Computed values

Pb2SiGeO6 (#8) was studied in HSE03 (remark: doubtful: it includes the strain energy of another functional's geometry), where its ΔE_mix vs. Cm PbGeO3 and Cm PbSiO3 equals 74.82 meV per atom.